Calculated properties

| compound | space group | system | functional | remark | result |
|---|---|---|---|---|---|
| amorphous In-Ga mixed oxide with a molar In-to-Ga ratio of 1:5 | - | O atom (bonded to 3 Ga; 1.76 Å from the defect) at interstitial H (charge -1; as a hydroxyl; nearest metals Ga at 2.3 Å, Ga at 2.5 Å, Ga at 2.6 Å, Ga at 2.7 Å and Ga at 2.7 Å) | r2SCAN | not checked against measurements; a learned potential made the glass; metals trap two of the electrons, and in HSE06 such forms are almost never as stable as charge +1; includes a lasting rearrangement of the glass; without the cell's charged background, about 0.2 eV higher per unit of positive charge; with the core hole its sign may differ | initial-state O 1s binding-energy shift (relative to its element's mean in the defect-free film) -0.39 eV; initial-state O 1s binding-energy shift (relative to the same atom without the defect) -0.91 eV |
| AbbA–CaaC–AccA–CaaC-stacked 4L GaSe | - | sites lettered from the bottom, anions in capitals | r2SCAN+rVV10 | - | lattice constant (fixed at the lone layer's) 3.751 Å |
| Si(111) slab with I surface coverage of 5.2 atoms per square nanometre, built from the bare (2×2) surface with adatoms and rest atoms | - | reaction HI(g) → I(surface) + 1/2 H2(g), 1.53 nm² cell | r2SCAN+rVV10 | this method missed its lab check on metals; a rebuilt layer, which a real surface needn't reach | mean reaction energy (from zero up to this coverage) -1.91 eV |
| Si vacancy close to the SiO$_2$/strained Si$_{0.75}$Ge$_{0.25}$(110) interface (in-plane lattice constant of Si) | - | 2.6 Å into the Si0.75Ge0.25 from interface 2, at a site bonded to 2 Ge + 2 Si | TASK | one site in one model; the same calculation in HSE06 missed its lab check | transition level above valence band of Si0.75Ge0.25 (-1/-2) 0.78 eV |
| rutile tin(IV) oxide | - | substitutional C impurity at the O site, net spin 1 μB at charge +3 and 0 μB at charge +2 | HISS | it has rearranged away from the named sites; the same atoms are lower as another defect; a lower electronic state was found; the carrier changes its orbital on the way; one vibration describes it poorly; from an extrapolated curve; such barriers missed their lab check, and real ones can be far lower | classical capture barrier from the configuration-coordinate curves (electron capture at charge +3) 0.17 eV |
| AlIr | Pm-3m | substitutional Cu impurity at the Al site | r2SCAN | - | Bader charge of Cu 0.28 e; magnetic moment of Cu 0 μB; relaxation volume -1.8 Å³; shortest Cu-Ir distance 2.63 Å; shortest Cu-Al distance 2.95 Å |
| amorphous Ga-Zn mixed oxide with a molar Ga-to-Zn ratio of 2:1 | - | Zn atom (bonded to 4 O at 1.85 to 2.06 Å), defect-free, quenched sample 3 | HSE06 on r2SCAN geometries | such values missed their lab check; a learned potential made the glass | quadrupole coupling C_Q of ⁶⁷Zn -32.9 MHz |
| OSG network (SiCOH) of composition Si$_{32}$C$_{16}$O$_{48}$H$_{32}$ whose bridging units are 25% CH$_2$ | - | reaction Si-C + H2S → Si-SH + H-C of one molecule with one Si-C bond, at one 1.84 Å bond picked as typical, with the attacked Si bonded to 3 O and 1 C, and the leaving C to 2 H and 2 Si at angles of 110°, 110° and 110° to the bond, in the product | r2SCAN+rVV10 | the glass is a bond-switching model | Bader charge of the attacked Si 3.12 e; Bader charge of the leaving C -0.73 e; Bader charge of the molecule's S -0.65 e; Bader charge of the transferred H 0.03 e |
| unfunctionalized GaN(10-10) | - | ordered monolayer of the carboxylic acid C5H10O2 (R-COOH → RCOO* + H*, R = butyl, H* on a surface anion), 4.06 molecules per nm², 2 per cell | optB88-vdW on rev-vdW-DF2 geometries | this kind of calculation missed its lab check; such changes were mostly too negative | change in work function on coating (the step in the vacuum level, with no band bending) -0.92 eV |
| (111)-oriented bixbyite In$_2$O$_3$ with a bare surface | - | Cl atom (bonded to 2 In of the surface) of reacted ZrCl4 (split into Cl3Zr (on In and O) and Cl (on In)), coverage 0.56 per nm² | PBEsol ΔSCF on r2SCAN+rVV10 geometries | its lab check passed, but had no case like this; other products may be lower | core-level Cl 2p3/2 binding energy (from the vacuum level of the adsorbate-free surface, calibrated to one measured line) 203.37 eV |
| 4H-carborundum | P6$_3$mc | substitutional In impurity at the Si site, 4H polytype, charge 0, spin 1/2, on the hexagonal site of Si, about C1 symmetry, nucleus: C with 4 Si at 1.88 to 1.89 Å, 6.39 Å from the atom with the most spin | r2SCAN on HSE06 geometries | in a test radical the isotropic part was over 25% off the all-electron value | isotropic ¹³C hyperfine coupling a 13.3 MHz; axial ¹³C hyperfine coupling b (A∥ = a + 2b) 8.54 MHz |
| alpha-cristobalite SiO$_2$ (101) surface, single silanol coverage 4.9 /nm² | - | reaction O-SbCl2* + Se(SiMe3)2 → O-SbCl(Se(SiMe3))* + SiMe3Cl (ligand swap with a co-reactant; following O-H* + SbCl3 → O-SbCl2* + HCl; the grafted Sb is bonded to one O of the surface), 1.63 nm² cell | ωB97M-V//r2SCAN+rVV10 | not checked against measurements | adsorption energy before reaction (negative if bound) -1.07 eV; reaction energy (from the separated reactants to the separated products) -0.68 eV; reaction energy (from the separated reactants to the adsorbed products, before desorption) -0.87 eV; desorption energy of the gaseous product 0.19 eV |
| pristine Ir(111) | - | band of the rock of CH3 bonded to C (mixed with the twist of CH2 bonded to C and Ir; the higher in wavenumber of 2 such; one mode per cell) at the reacting site before the step Et* + H* → C2H6 (earlier: C2H6 dissociates at a bond to H), 1.0 nm² cell | r2SCAN+rVV10 | such values missed their lab check in r2SCAN+rVV10 | harmonic wavenumber 1228 cm-1; harmonic wavenumber with D in place of H 965 cm-1 |
| Mo(CH$_2$CHCH$_2$)$_4$ + SiH$_2$Cl$_2$ → Mo(CH$_2$CHCH$_2$)$_3$Cl + SiH$_2$ClCH$_2$CHCH$_2$ ligand-exchange transition state in the gas phase | - | singlet path | ωB97X-D3(BJ) | - | Mo-C distance (breaking bond) 2.56 Å; Mo-C Mayer bond order (breaking bond) 0.71; Si-Cl distance (breaking bond) 2.35 Å; Si-Cl Mayer bond order (breaking bond) 0.70; Mo-Cl distance (forming bond) 4.22 Å; Mo-Cl Mayer bond order (forming bond) 0.04 |
| homogeneous gas reaction in which SiHCl$_2$CH$_2$CH$_3$ and Zn(C$_2$H$_5$)$_2$ swap ligands to yield SiHCl(CH$_2$CH$_3$)$_2$ and Zn(C$_2$H$_5$)Cl | - | - | PBE0-D3(BJ)//ωB97X-D3(BJ) | not checked against measurements | activation enthalpy at 298 K (from separated reactants, singlet path) 79.4 kJ/mol |
| Ir adatom at a close-packed W(110) step | - | - | transition-state theory on r2SCAN+rVV10 | this method missed its lab check on barriers; the slab's magnetism may be an artefact | rate per path of descending the step by a hop (25 °C) 2.2e-10 s⁻¹; rate per path of descending the step by a hop (100 °C) 5e-06 s⁻¹ |
| zinc-blende GaP | F-43m | Tc on Ga's site, in its lowest form at each charge | HSE06 | not checked against measurements | isotropic principal value of the elastic dipole (positive if it expands the crystal) (charge +1, Fermi level at the valence band top) -0.1 eV |
| gas-phase ligand exchange Rh(hfac)(CO)2 + SiH2Cl2 → RhCl(CO)2 + SiH2ClOC(CF3)(CHC(CF3)(O)) | - | hfac: hexafluoroacetylacetonate | ωB97M-V//ωB97X-D3(BJ) | not checked against measurements | reaction enthalpy at 298 K 108.9 kJ/mol; Gibbs energy of reaction at 100 °C and 1 bar 95.8 kJ/mol; Gibbs energy of reaction at 200 °C and 1 bar 92.5 kJ/mol; Gibbs energy of reaction at 300 °C and 1 bar 89.3 kJ/mol; Gibbs energy of reaction at 400 °C and 1 bar 86.1 kJ/mol |
| baddeleyite-type hafnium(IV) oxide | - | pair made of a substitutional Al impurity at the Hf site and a substitutional La impurity at the Hf site, charge -1, spin 1/2, about C1 symmetry, nucleus: Al with 6 O at 1.85 to 2.22 Å, part of the defect, 1.87 Å from the atom with the most spin | DD-PBE0 on HSE06 geometries | this charge is never the stable one; the isotropic part lacks core polarization | isotropic ²⁷Al hyperfine coupling a -11.8 MHz; axial ²⁷Al hyperfine coupling b (A∥ = a + 2b) 0.84 MHz |
| vacancy-compensated Be-doped Hf$_{0.5}$Zr$_{0.5}$O$_2$ in the antipolar Pbca structure, 3.12% Be on cation sites, 1.56% V_O on O sites | - | clamped to the polar phase's (001) plane at -2% biaxial strain, in its own lowest orientation, one quasi-random Zr16Hf15BeO63 cell | HSE06 on r2SCAN+rVV10 geometries | not checked against measurements | energy relative to the polar Pca21 film -36.1 meV per formula unit |
| polar orthorhombic (Pca21) Hf0.5Zr0.5O2 with Lu on 6.25% of the cation sites and compensating vacancies on 1.56% of the O sites | - | clamped to the polar phase's (111) plane at -2% biaxial strain, in its own lowest orientation, one quasi-random Hf15Zr15Lu2O63 cell | r2SCAN | not checked against measurements | shortest edge of the pseudocubic cell 5.039 Å; middle edge of the pseudocubic cell 5.070 Å; longest edge of the pseudocubic cell 5.220 Å |
| AlOs | Pm-3m | Ar interstitial migration | PBEsol on rescaled r2SCAN geometries | not checked against measurements; the small cell strains the interstitial, raising its energy; the small cell strains the saddle, raising its energy | migration barrier for diffusion in three dimensions (without zero-point energy) 0.35 eV; migration barrier for diffusion in three dimensions (with zero-point energy from r2SCAN) 0.34 eV |
| sapphire (aluminum(III) oxide) | - | pair made of a substitutional Y impurity at the Al site and a substitutional Zr impurity at the Al site, charge -1, spin 1, about C1 symmetry, nucleus: O with 2 Al at 1.73 to 1.81 Å, 1 Y at 2.10 Å and 1 Zr at 2.14 Å, 2.14 Å from the atom with the most spin | r2SCAN on HSE06 geometries | - | quadrupole coupling eQVzz/h of ¹⁷O -2.54 MHz; net spin on the atom (in its Voronoi cell) 0.083 electrons |
| gaseous Co(MeCp)2 | - | name: bis(methylcyclopentadienyl)cobalt | binary-encounter-Bethe (BEB) theory on G0W0 levels//ωB97X-D3(BJ) | not checked against measurements | peak total electron-impact ionization cross section 34.8 Å²; electron energy at the peak of the ionization cross section 76 eV |